[r2SCAN] Mn4RhPd3 in Pmmm, No. 47: plasma frequency = 3.32 eV, rms Fermi velocity = 4.02 ×10⁵ m/s, resistivity times mean free path = 19.7 ×10⁻¹⁶ Ω m², lowest plasma frequency = 2.89 eV, highest plasma frequency = 3.86 eV, resistivity times mean free path along best axis = 14.5 ×10⁻¹⁶ Ω m²
[r2SCAN] LiTaSeS in P63mc, No. 186: field gradient Vzz (Li) = -0.048 ×10²¹ V/m², field gradient's asymmetry (Li) = 0.00, quadrupole coupling size (Li) = 0.046 MHz, highest NQR line (Li) = 0.023 MHz, field gradient Vzz (Ta) = -6.95 ×10²¹ V/m², field gradient's asymmetry (Ta) = 0.00
[r2SCAN+U+rVV10] LiCaMnCl5 in C2/c: energy above hull = 99 meV/atom, density = 2.03 g/cm³
[r2SCAN] Mg2RhIrSn4 in Amm2, No. 38: states at Fermi level with spin-orbit coupling = 0.30 per eV per atom
[r2SCAN] Ni5RhGe2 in Pbam, No. 55: electrons per atom (filled shells, Ni 3d) = 8.8, band centre from the Fermi level (filled shells, Ni 3d) = -2.04 eV, electrons per atom (filled shells, Rh 4d) = 8.4, band centre from the Fermi level (filled shells, Rh 4d) = -3.07 eV, electrons per atom (filled shells, Ge 4s) = 1.5, band centre from the Fermi level (filled shells, Ge 4s) = -9.72 eV
[r2SCAN] Zr6Fe2Ga in Immm, No. 71: electrons per atom (filled shells, Ga 4p) = 2.6, band centre from the Fermi level (filled shells, Ga 4p) = -2.28 eV
[r2SCAN shifted to the HSE06 gap] MgPtCm2O6 in P21/c, No. 14: onset of direct absorption at 1 per μm = 3.99 eV, calculated onset above band gap = 0.19 eV, onset of direct absorption at 10 per μm = 4.30 eV, direct absorption at 589 nm = 0.00 per μm, efficiency of an ideal solar cell 0.5 μm thick by direct absorption = 0.1 %
[r2SCAN] Hf2FeGa in P4/mmm: field gradient Vzz (Ga) = -2.78 ×10²¹ V/m², field gradient's asymmetry (Ga) = 0.00, quadrupole coupling size (Ga) = 11.5 MHz, highest NQR line (Ga) = 5.76 MHz
[r2SCAN+rVV10] CdScInCl6 in P312, No. 149: nearest neighbours (Sc–Cl) = 2.50 Å, nearest neighbours (Cd–Cl) = 2.63 Å, nearest neighbours (In–Cl) = 3.12 Å
[r2SCAN] HfPd6Pt5 in Immm: nearest neighbours (Pt–Pt) = 2.74 Å, nearest neighbours (Hf–Pd) = 2.77 Å, nearest neighbours (Pd–Pd) = 2.77 Å, nearest neighbours (Pd–Pt) = 2.77 Å
[r2SCAN] Ba2HfF8 in Cm, No. 8: electrons per atom (filled shells, Ba 5p) = 5.9, band centre from the valence band top (filled shells, Ba 5p) = -8.27 eV, electrons per atom (filled shells, Hf 5d) = 1.4, band centre from the valence band top (filled shells, Hf 5d) = -3.03 eV, electrons per atom (filled shells, F 2p) = 5.7, band centre from the valence band top (filled shells, F 2p) = -1.45 eV
[r2SCAN+rVV10 shifted to the HSE06 gap] Hg3HfSe2Cl6 in P-3m1, No. 164: onset of direct absorption at 1 per μm = 4.30 eV, calculated onset above band gap = 0.19 eV, onset of direct absorption at 10 per μm = 4.64 eV, direct absorption at 589 nm = 0.00 per μm, efficiency of an ideal solar cell 0.5 μm thick by direct absorption = 0.0 %